At the PBEsol, with HSE06's band energies level, BaRb2Br4 (I-42d) shows an acoustic-phonon resistivity share ρ_ac/ρ for electrons (nearest 5%) of 0.00 %, an electron momentum relaxation time of 7 fs, an electron mobility along the highest-mobility axis (full matrix elements) of 36 cm2/V·s, an n-type Seebeck coefficient magnitude predicted by that model for 10¹⁸ carriers/cm³ of 350 μV K⁻¹, a HSE06 electron DOS effective mass of 0.32 m0 and an acoustic-phonon contribution to the hole resistivity, to the nearest 5% of 0.00 %.
At the PBEsol, with HSE06's band energies level, 2H-WS2 (P63/mmc) shows an acoustic-phonon resistivity share ρ_ac/ρ for electrons (nearest 5%) of 25 %, an electron momentum relaxation time of 73 fs, an electron mobility along the highest-mobility axis (full matrix elements) of 240 cm2/V·s, an n-type Seebeck coefficient magnitude predicted by that model for 10¹⁸ carriers/cm³ of 490 μV K⁻¹, a HSE06 electron DOS effective mass of 1.73 m0 and an in-plane electron mobility (ab plane) of 230 cm2/V·s.
According to PBEsol, with HSE06's band energies, Cd4OS3 (P-43m) has an acoustic-phonon resistivity share ρ_ac/ρ for electrons (nearest 5%) of 5 %, an electron momentum relaxation time of 64 fs, an electron mobility along the highest-mobility axis (full matrix elements) of 660 cm2/V·s, an n-type Seebeck coefficient magnitude predicted by that model for 10¹⁸ carriers/cm³ of 220 μV K⁻¹, a HSE06 electron DOS effective mass of 0.16 m0 and an acoustic-phonon contribution to the hole resistivity, to the nearest 5% of 15 %.
According to PBEsol, with HSE06's band energies, chalcopyrite BeSiP2 has an acoustic-phonon resistivity share ρ_ac/ρ for electrons (nearest 5%) of 35 %, an electron momentum relaxation time of 110 fs, an electron mobility along the highest-mobility axis (full matrix elements) of 560 cm2/V·s, an n-type Seebeck coefficient magnitude predicted by that model for 10¹⁸ carriers/cm³ of 440 μV K⁻¹, a HSE06 electron DOS effective mass of 0.87 m0 and an acoustic-phonon contribution to the hole resistivity, to the nearest 5% of 30 %.
According to PBEsol, with HSE06's band energies, AlZn2CuTe4 (I-42m) has an acoustic-phonon resistivity share ρ_ac/ρ for electrons (nearest 5%) of 5 %, an electron momentum relaxation time of 97 fs, an electron mobility along the highest-mobility axis (full matrix elements) of 1200 cm2/V·s, an n-type Seebeck coefficient magnitude predicted by that model for 10¹⁸ carriers/cm³ of 220 μV K⁻¹, a HSE06 electron DOS effective mass of 0.13 m0 and an ab-plane electron mobility μ_e for tetragonal, trigonal or hexagonal symmetry of 1200 cm2/V·s.
According to PBEsol, with HSE06's band energies, Ba2P7Br (P2_1/m) has an acoustic-phonon resistivity share ρ_ac/ρ for electrons (nearest 5%) of 0.00 %, an electron momentum relaxation time of 8 fs, an electron mobility along the highest-mobility axis (full matrix elements) of 23 cm2/V·s, an n-type Seebeck coefficient magnitude predicted by that model for 10¹⁸ carriers/cm³ of 480 μV K⁻¹, a HSE06 electron DOS effective mass of 1.19 m0 and an acoustic-phonon contribution to the hole resistivity, to the nearest 5% of 5 %.
At the PBEsol, with HSE06's band energies level, La2Sr2O5 (Cmce) shows an acoustic-phonon resistivity share ρ_ac/ρ for electrons (nearest 5%) of 0.00 %, an electron momentum relaxation time of 10 fs, an electron mobility along the highest-mobility axis (full matrix elements) of 23 cm2/V·s, an n-type Seebeck coefficient magnitude predicted by that model for 10¹⁸ carriers/cm³ of 480 μV K⁻¹, a HSE06 electron DOS effective mass of 1.38 m0 and an electron mobility weighted by the density-of-states effective mass to the power 3/2 of 25 cm2/V·s.
According to PBEsol, with HSE06's band energies, BeCd3S4 (I-42m) has an acoustic-phonon resistivity share ρ_ac/ρ for electrons (nearest 5%) of 0.00 %, an electron momentum relaxation time of 41 fs, an electron mobility along the highest-mobility axis (full matrix elements) of 330 cm2/V·s, an n-type Seebeck coefficient magnitude predicted by that model for 10¹⁸ carriers/cm³ of 260 μV K⁻¹, a HSE06 electron DOS effective mass of 0.21 m0 and an ab-plane electron mobility μ_e for tetragonal, trigonal or hexagonal symmetry of 330 cm2/V·s.